- Ag4Co (space group No. 72), +1.5% uniaxial deformation along [100], cell otherwise fixed: DFT (r2SCAN) magnetization M 0.38 μB per atom
- BaIrSiO6 (space group No. 149), constrained to the BaIrGeO6 lattice: DFT (PBEsol) magnetization M 0.15 μB per atom
- Fe3GeO4 (space group No. 121): DFT (PBEsol) (remark: not the ground state) magnetization M 1.50 μB per atom
- Fe4IrRhSi2 (space group P-4m2): DFT (r2SCAN) magnetization M 1.28 μB per atom
- GdPd2Al3 (space group P6/mmm): WC magnetization M 1.18 μB per atom
- Ba2LuRuO6 (space group Fm-3m), started as R-3: SOGGA (remark: not the ground state) magnetization M 0.29 μB per atom
- α-O (space group No. 12), (100) in-plane biaxial strain of -4.5%, no out-of-plane cell relaxation: rVV10 magnetization M 1.00 μB per atom
- UAl2 (space group Fd-3m), +2.4% uniaxial strain along [001]: DFT (LDA) magnetization M 0.61 μB per atom
- Fe2Li6CuAg (space group No. 8), constrained to the Fe2Pd6CuAg lattice: DFT (LDA) magnetization M 0.48 μB per atom
- V2Pt2Se7Te (space group No. 156), ferromagnetic: r2SCAN+D3(BJ) magnetization M 0.20 μB per atom
- CrFe2Pt (space group No. 119): DFT (LDA) (remark: doubtful) magnetization M 0.55 μB per atom
- FeMg6Ge2 (space group P-62m): DFT (r2SCAN) (remark: doubtful: the run may have ended in a false, metastable or unconverged electronic or spin state) magnetization M 0.23 μB per atom
- MoCrSb4 (space group Cm), +2.4% biaxial strain in the (001) plane, other dimensions held: hybrid DFT (HSE06) magnetization M 0.00 μB per atom
- TiCo2Al2 (space group No. 160), under uniaxial strain of -1% in the [0001] direction: DFT (r2SCAN) magnetization M 0.37 μB per atom
- V2TeSe6 (space group P-31m), on the lattice of Sn2TeSe6: PBEsol+SOC magnetization M 0.23 μB per atom
- MnFePtPd (space group No. 44), constrained to the MnFePtNi lattice: DFT (PBEsol) magnetization M 0.00 μB per atom